solid Ti(C12H20N)(C7H7) (C12H20N has SMILES CC(C)(C)c1ccc(C(C)(C)C)[n-]1, C7H7 has SMILES C1=CC=C[CH-]C=C1), molecular crystal, space group P21/c, 4 formula units per primitive cell, hypothetical packing copied from the Zr analogue; r²SCAN+rVV10//rev-vdW-DF2 (remark: the same calculation in rev-vdW-DF2 missed its lab check on differences between like compounds); static sublimation energy (no vibrations): 123.9 kJ/mol; sublimation enthalpy at 298 K (estimated as the static energy minus 2RT): 119.0 kJ/mol
solid Nb(dmamp)2(NtBu)Cl, molecular crystal, space group P21/c, 4 formula units per primitive cell, hypothetical packing copied from the Ta analogue; PBE0-D4//rev-vdW-DF2 (remark: the same calculation in rev-vdW-DF2 missed its lab check on differences between like compounds); static sublimation energy (no vibrations): 101.7 kJ/mol; sublimation enthalpy at 298 K (estimated as the static energy minus 2RT): 96.8 kJ/mol; D4 dispersion part of the static sublimation energy: 115.1 kJ/mol
sublimation 1/2 In2(dmap)2(Me)4(s) → InC7H18NO(g), molecular crystal, space group P21/c, 4 formula units per primitive cell, an ordered model of a disordered crystal; PBE0-D4//rev-vdW-DF2 (remark: the same calculation in rev-vdW-DF2 missed its lab check on differences between like compounds); static sublimation energy (no vibrations): 128.0 kJ/mol; sublimation enthalpy at 298 K (estimated as the static energy minus 2RT): 123.1 kJ/mol
solid Mo(C4H7)(C5H5)(CO)2 (C4H7 has SMILES C=C([CH2-])C), molecular crystal, space group P21/c, 4 formula units per primitive cell, hypothetical packing copied from the Cr analogue; rev-vdW-DF2 (remark: this method missed its lab check on differences between like compounds; this functional's sublimation energies depend on the pseudopotentials); static sublimation energy (no vibrations): 101.3 kJ/mol; sublimation enthalpy at 298 K (estimated as the static energy minus 2RT): 96.3 kJ/mol; energy to separate the crystal into unrelaxed molecules: 104.2 kJ/mol; energy change of a free molecule on relaxing from its shape in the crystal: -2.9 kJ/mol
sublimation 1/2 Ga2(C8H15N2)2(Me)4(s) → GaC10H21N2(g) (C8H15N2 has SMILES CC(C)(C)N=C1CCC[N-]1), molecular crystal, space group P21/c, 4 formula units per primitive cell, hypothetical packing copied from the Al analogue; r²SCAN-D4//rev-vdW-DF2 (remark: the same calculation in rev-vdW-DF2 missed its lab check on differences between like compounds); static sublimation energy (no vibrations): 108.5 kJ/mol; sublimation enthalpy at 298 K (estimated as the static energy minus 2RT): 103.5 kJ/mol
solid Ir(C16H27)(C2H4)2 (C16H27 has SMILES Cc1c(C(C)C)c(C(C)C)[c-](C)c1C(C)C), molecular crystal, space group P21/c, 4 formula units per primitive cell, hypothetical packing copied from the Rh analogue; PBE0-D4//rev-vdW-DF2 (remark: the same calculation in rev-vdW-DF2 missed its lab check on differences between like compounds); static sublimation energy (no vibrations): 97.3 kJ/mol; sublimation enthalpy at 298 K (estimated as the static energy minus 2RT): 92.4 kJ/mol; D4 dispersion part of the static sublimation energy: 116.4 kJ/mol
solid Ga(C9H11F6N2O)(Me)2 (C9H11F6N2O has SMILES CN(C)CCN=C(C=C([O-])C(F)(F)F)C(F)(F)F), molecular crystal, space group P21/c, 4 formula units per primitive cell, hypothetical packing copied from the In analogue, an ordered model of a disordered crystal; r²SCAN+rVV10//rev-vdW-DF2 (remark: the same calculation in rev-vdW-DF2 missed its lab check on differences between like compounds); static sublimation energy (no vibrations): 118.9 kJ/mol; sublimation enthalpy at 298 K: 112.7 kJ/mol
solid Al(iPr-guan)2H, molecular crystal, space group P21/c, 4 formula units per primitive cell; r²SCAN-D4//rev-vdW-DF2 (remark: the same calculation in rev-vdW-DF2 missed its lab check on differences between like compounds); static sublimation energy (no vibrations): 120.9 kJ/mol; sublimation enthalpy at 298 K (estimated as the static energy minus 2RT): 115.9 kJ/mol; D4 dispersion part of the static sublimation energy: 83.1 kJ/mol
solid Zr(C8H11)2Cl2 (C8H11 has SMILES Cc1c[c-](C)cc1C), molecular crystal, space group C2/c, 2 formula units per primitive cell; r²SCAN+rVV10//rev-vdW-DF2 (remark: the same calculation in rev-vdW-DF2 missed its lab check on differences between like compounds); static sublimation energy (no vibrations): 142.2 kJ/mol; sublimation enthalpy at 298 K (estimated as the static energy minus 2RT): 137.2 kJ/mol
solid In(C6H13O)3(C7H10N2) (C6H13O has SMILES CCC(C)([O-])CC, C7H10N2 has SMILES CN(C)c1ccncc1), molecular crystal, space group P21/c, 4 formula units per primitive cell; r²SCAN+rVV10//rev-vdW-DF2 (remark: the same calculation in rev-vdW-DF2 missed its lab check on differences between like compounds); static sublimation energy (no vibrations): 208.5 kJ/mol; sublimation enthalpy at 298 K (estimated as the static energy minus 2RT): 203.5 kJ/mol
solid Ir2(C14H18)(CO)4 (C14H18 has SMILES CC1=C(C)C2=C(C)C(C)=C(C)C2=C1C), molecular crystal, space group P21/c, 4 formula units per primitive cell; rev-vdW-DF2 (remark: this method missed its lab check on differences between like compounds; this functional's sublimation energies depend on the pseudopotentials); static sublimation energy (no vibrations): 128.8 kJ/mol; sublimation enthalpy at 298 K (estimated as the static energy minus 2RT): 123.9 kJ/mol; energy to separate the crystal into unrelaxed molecules: 131.9 kJ/mol; energy change of a free molecule on relaxing from its shape in the crystal: -3.1 kJ/mol
solid Hf(C5Me5)(BH4)3, molecular crystal, space group P-1, 2 formula units per primitive cell, hypothetical packing copied from the Zr analogue; PBE0-D4//rev-vdW-DF2 (remark: the same calculation in rev-vdW-DF2 missed its lab check on differences between like compounds); static sublimation energy (no vibrations): 88.9 kJ/mol; sublimation enthalpy at 298 K (estimated as the static energy minus 2RT): 83.9 kJ/mol; D4 dispersion part of the static sublimation energy: 91.0 kJ/mol
solid Ru(C12H13)(C5Me5) (C12H13 has SMILES CC1(C)C=CC=C2C=CC=C[C-]21), molecular crystal, space group P21/c, 4 formula units per primitive cell; rev-vdW-DF2 (remark: this method missed its lab check on differences between like compounds; this functional's sublimation energies depend on the pseudopotentials); static sublimation energy (no vibrations): 115.1 kJ/mol; sublimation enthalpy at 298 K (estimated as the static energy minus 2RT): 110.1 kJ/mol; energy to separate the crystal into unrelaxed molecules: 119.3 kJ/mol; energy change of a free molecule on relaxing from its shape in the crystal: -4.2 kJ/mol
solid Cu4(C3H5O2)3(O2CCF3) (C3H5O2 has SMILES CCC(=O)[O-]), molecular crystal, space group P-1, 2 formula units per primitive cell, an ordered model of a disordered crystal; rev-vdW-DF2 (remark: this method missed its lab check on differences between like compounds; this functional's sublimation energies depend on the pseudopotentials); static sublimation energy (no vibrations): 171.8 kJ/mol; sublimation enthalpy at 298 K (estimated as the static energy minus 2RT): 166.8 kJ/mol; energy to separate the crystal into unrelaxed molecules: 185.6 kJ/mol; energy change of a free molecule on relaxing from its shape in the crystal: -13.8 kJ/mol
solid C2H4Cl6Si2 (SMILES Cl[Si](Cl)(Cl)CC[Si](Cl)(Cl)Cl), molecular crystal, space group P21/c, 2 formula units per primitive cell; r²SCAN+rVV10//rev-vdW-DF2 (remark: the same calculation in rev-vdW-DF2 missed its lab check on differences between like compounds); static sublimation energy (no vibrations): 87.2 kJ/mol; sublimation enthalpy at 298 K: 82.8 kJ/mol
Co(C5H5)2 (solid), molecular crystal, space group P21/c, 2 formula units per primitive cell, hypothetical packing copied from the Fe analogue; r²SCAN-D4//rev-vdW-DF2 (remark: the same calculation in rev-vdW-DF2 missed its lab check on differences between like compounds); static sublimation energy (no vibrations): 75.4 kJ/mol; sublimation enthalpy at 298 K: 69.8 kJ/mol; D4 dispersion part of the static sublimation energy: 47.1 kJ/mol
solid Zn(C10H18NO)2 (C10H18NO has SMILES CCC(CC)N=C(C)C=C(C)[O-]), molecular crystal, space group P21/c, 4 formula units per primitive cell; r²SCAN+rVV10//rev-vdW-DF2 (remark: the same calculation in rev-vdW-DF2 missed its lab check on differences between like compounds); static sublimation energy (no vibrations): 144.0 kJ/mol; sublimation enthalpy at 298 K (estimated as the static energy minus 2RT): 139.1 kJ/mol
solid Ti(C15H27NSi)(C4H6) (C15H27NSi has SMILES Cc1c(C)c(C)[c-]([Si](C)(C)[N-]C(C)(C)C)c1C, C4H6 has SMILES C=CC=C), molecular crystal, space group P212121, 4 formula units per primitive cell, an ordered model of a disordered crystal; PBE0-D4//rev-vdW-DF2 (remark: the same calculation in rev-vdW-DF2 missed its lab check on differences between like compounds); static sublimation energy (no vibrations): 104.4 kJ/mol; sublimation enthalpy at 298 K (estimated as the static energy minus 2RT): 99.4 kJ/mol; D4 dispersion part of the static sublimation energy: 116.5 kJ/mol
Fe(C5H5)2 (solid), molecular crystal, space group P21/c, 2 formula units per primitive cell; rev-vdW-DF2 (remark: this method missed its lab check on differences between like compounds; this functional's sublimation energies depend on the pseudopotentials); static sublimation energy (no vibrations): 77.9 kJ/mol; sublimation enthalpy at 298 K: 72.7 kJ/mol; energy to separate the crystal into unrelaxed molecules: 82.3 kJ/mol; energy change of a free molecule on relaxing from its shape in the crystal: -4.4 kJ/mol
solid Hf(C7H7)(C5H5) (C7H7 has SMILES C1=CC=C[CH-]C=C1), molecular crystal, space group Pnma, 4 formula units per primitive cell, hypothetical packing copied from the Zr analogue; r²SCAN-D4//rev-vdW-DF2 (remark: the same calculation in rev-vdW-DF2 missed its lab check on differences between like compounds); static sublimation energy (no vibrations): 95.7 kJ/mol; sublimation enthalpy at 298 K: 89.6 kJ/mol; D4 dispersion part of the static sublimation energy: 52.2 kJ/mol
solid Hf(C5H5)2(CH6B)2 (CH6B has SMILES [BH3-]C), molecular crystal, space group Pna21, 4 formula units per primitive cell, hypothetical packing copied from the Zr analogue; r²SCAN+rVV10//rev-vdW-DF2 (remark: the same calculation in rev-vdW-DF2 missed its lab check on differences between like compounds); static sublimation energy (no vibrations): 120.6 kJ/mol; sublimation enthalpy at 298 K (estimated as the static energy minus 2RT): 115.6 kJ/mol
solid Ga(C5H10NOS)(Et)2 (C5H10NOS has SMILES CCN(CC)C(=O)[S-]), molecular crystal, space group P21/c, 4 formula units per primitive cell, hypothetical packing copied from the In analogue; PBE0-D4//rev-vdW-DF2 (remark: the same calculation in rev-vdW-DF2 missed its lab check on differences between like compounds); static sublimation energy (no vibrations): 98.0 kJ/mol; sublimation enthalpy at 298 K (estimated as the static energy minus 2RT): 93.1 kJ/mol; D4 dispersion part of the static sublimation energy: 115.5 kJ/mol
solid Mo(C10H16Si)(CO)3 (C10H16Si has SMILES Cc1ccc([Si](C)(C)C)cc1), molecular crystal, space group P21/c, 4 formula units per primitive cell, hypothetical packing copied from the Cr analogue; r²SCAN+rVV10//rev-vdW-DF2 (remark: the same calculation in rev-vdW-DF2 missed its lab check on differences between like compounds); static sublimation energy (no vibrations): 129.6 kJ/mol; sublimation enthalpy at 298 K (estimated as the static energy minus 2RT): 124.7 kJ/mol
solid Cu(C10H19N2)2 (C10H19N2 has SMILES C[N-]C(C)=CC(C)=NCC(C)C), molecular crystal, space group C2/c, 2 formula units per primitive cell; rev-vdW-DF2 (remark: this method missed its lab check on differences between like compounds; this functional's sublimation energies depend on the pseudopotentials); static sublimation energy (no vibrations): 136.1 kJ/mol; sublimation enthalpy at 298 K (estimated as the static energy minus 2RT): 131.1 kJ/mol; energy to separate the crystal into unrelaxed molecules: 149.6 kJ/mol; energy change of a free molecule on relaxing from its shape in the crystal: -13.5 kJ/mol